Calculated properties

Compound & Symmetry & Case & Theory & Remark & E_rel (reference: P3m1 ordering, 30% unlike pairs) [meV/atom] \\
\hline
trigonal ordered WS0.75Se1.25 & P3m1 & P3m1 order with 10% unlike pairs & HSEsol & doubtful: it includes the strain energy of another functional's geometry & 2.836 \\